First-principles data

formula; symmetry; system; method; remark; result
cyclo[CCCHCHCH](ads) → cyclo[CCCCHCH](ads) + H(ads) over Al-terminated RuAl (100); -; -; r2SCAN+rVV10//rev-vdW-DF2; not checked against measurements; reaction energy (each species adsorbed separately) 1.64 eV
perovskite-type LaAlO₃; -; stress-free, space group Imma, pseudocubic axes a ≤ b ≤ c; PBEsol; -; "lattice constant a 3.770 Å; lattice constant b 3.784 Å; lattice constant c 3.784 Å; volume per formula unit 53.98 Å³"
monoclinic HfO₂; -; interstitial H atom complexed with an interstitial H atom, total magnetic moment 1 μB for q = -1 and 0 μB for q = -2, metastable configuration at q = -1; HISS + one-dimensional multiphonon theory with HSE06 coupling; "one charge is never the lowest (negative U); it has rearranged away from the named sites; the pair isn't bound at some charges; the host also self-traps holes; from an extrapolated curve; other routes probably dominate; depends on where the coupling is taken; such values missed their lab check badly, and real capture can be far faster"; direct multiphonon capture cross-section at 300 K (hole capture at charge -2) 1.5e-18 cm²
bare Ru(0001); -; "reaction C6H13S* + H2 → HexSH + H* at a full inhibitor layer of hexanethiol (bound by HexSH → C6H13S* + ½ H2; 5.7 per nm²), 1.57 nm² cell, gas at 10 Pa"; transition-state theory on rev-vdW-DF2//r2SCAN+rVV10; "r2SCAN+rVV10 missed its lab check on layers' densities and losses; a higher saddle may lie on the way; a lower path may exist"; "log10 of the reverse rate constant in s⁻¹ (250 °C) 12.4; log10 of the reaction probability per collision (250 °C) -15.5"
Rh; Fm3̄m; Hf solute–vacancy exchange jump into a neighboring Rh site, 2.69 Å hop along (0, 0.5, 0.5) in fractional coordinates; r2SCAN + a wind-force scattering model; "this method missed its lab check; its sign is often wrong in transition metals"; electron-wind coefficient K, the wind's effective charge times the resistivity (negative if pushed along the electron flow) (current along the jump) 65 μΩ cm
low-density amorphous InGaZnO₄ (4.75 g/cm³); -; "O atom (bonded to 1 Ga and 3 Zn; 3.79 Å from the defect) at interstitial H (charge +1; as a hydroxyl; nearest metals In at 2.6 Å, In at 2.6 Å, Zn at 2.8 Å, In at 2.8 Å and Zn at 3.0 Å)"; r2SCAN; "such values missed their lab check; a learned potential made the glass"; "quadrupole coupling C_Q of ¹⁷O 1.33 MHz; field-gradient asymmetry η 0.86"
single Sc atom on freestanding pristine monolayer 1H-WSe₂; -; at the saddle point for penetration through the sheet; r2SCAN+rVV10; -; deformation energy of the sheet 6.16 eV
thermal ALD of Mo on Mo(110) from MoCp(CO)2(NO), then chd; -; doses: 10 Pa for 2 s then 100 Pa for 10 s, with 5 s purges, chd: 1,3-cyclohexadiene; a mean-field microkinetic model on rev-vdW-DF2 (worse than guessing on published processes); "this model missed its lab check; the model has no sink for the precursor's carbon, so any that stays limits growth; no growth of Mo, with solid C favoured; that may be false, as this functional puts deposition too far uphill; not yet steady"; net Mo growth per cycle (400 °C) 0.00 atoms/nm²
dehydrated amorphous SiO₂ with strained, exposed Si sites and 1.4 free OH/nm²; -; "O atom (bonded to C and Si, and to Si of the surface; O-C 1.43 Å, O-Si 1.85 Å, O-surface Si 1.87 Å) of intact adsorbed Si(nPr)(OMe)3, coverage = 0.69/nm2"; PBEsol ΔSCF on r2SCAN+rVV10 geometries; "not checked against measurements; one small patch, and a learned potential made the glass; the surface is metastable, as it has a lower form"; core-level O 1s binding-energy shift (relative to O bonded to C and Si in gaseous Si(nPr)(OMe)3) 1.20 eV
AlRe₂; I4/mmm; oxygen displaced off-center from the aluminum lattice site; r2SCAN; -; "relaxation volume (216-site supercell) -0.2 Å³; distance from the defect atom to the nearest Al atom 1.80 Å; displacement of the O defect atom from the center of its site 1.43 Å; Bader charge of the O defect atom -1.39 e"
amorphous ternary oxide containing indium and zinc in a mole ratio of 1 to 1; -; O atom (bonded to 1 In and 3 Zn at 1.90 to 2.18 Å), quenched sample no. 2, free of defects; HSE06 on r2SCAN geometries; "such values missed their lab check; a learned potential made the glass"; quadrupole coupling C_Q of ¹⁷O 1.37 MHz
H/Si₀.₅Ge₀.₅(100)-(2×1) (two H per dimer, one on each atom); -; tetrakis(dimethylamido)hafnium adsorbed, 1.22 nm² periodic slab model; ωB97M-V//r2SCAN+rVV10; "not checked against measurements; one random arrangement of the alloy"; molecular adsorption energy (negative if bound) -0.81 eV